DFT results

Formula  Space group  System  Functional  Remark  net spin magnetic moment per cell [μ_B]  Largest single-site spin moment (m_max) [μ_B]
3R-MoTe2  R3m, rhombohedral  substitutional Fe impurity at the Mo site, with 25% iron  optB88-vdW  -  2  2.026
trigonal GaAl2Sb2As  P3m1, trigonal  neutral Ga self-interstitial, supercell size: 24 atoms  MS2  doubtful  0.333  0.029
trigonal SnSi5C6  P3m1, trigonal  neutral C self-interstitial, supercell size: 48 atoms  DFT (PBEsol)  doubtful: the moment doesn't fit the electron count, so bands are partly filled on this k-mesh  0.875  0.237
orthorhombic LiMnVO4  Cmcm, orthorhombic  substitutional N impurity at the O site (4-fold site), with 12.5% nitrogen  DFT-LDA  not the ground state  9  3.461